Boltzmann equation in r2SCAN+rVV10 run on Ga4Na3CsSb16 (space group Pm) finished: average relative linewidth ⟨Γ/ω⟩ at 300 K from the r2SCAN phonon Boltzmann equation = 10.90 %
r2SCAN+rVV10 run on zinc-blende InAs (space group F-43m) finished: aa component of the lattice thermal conductivity tensor at 300 K (BTE with r2SCAN force constants) = 26.85 W/mK, lattice thermal conductivity along the b axis at 300 K (BTE, r2SCAN) = 26.85 W/mK, phonon thermal conductivity along the c axis at 300 K from r2SCAN Boltzmann transport calculations = 26.85 W/mK, cutoff MFP giving half of the total lattice thermal conductivity at 300 K by the BTE with the r2SCAN meta-GGA = 431.0 nm, isotropic average of the lattice thermal conductivity tensor at 300 K without isotopic disorder (phonon Boltzmann equation, r2SCAN meta-GGA) = 26.91 W/mK, τ_4ph⁻¹/τ_tot⁻¹ for heat-carrying modes (r2SCAN-BTE, T = 300 K) = 24.0 %; vs measured: thermal conductivity = 0.273 W/(cm K), or 27.3 W/(m K) (300 K, lattice part), thermal conductivity = 27.3 W/(m K) (cubic, 300 K)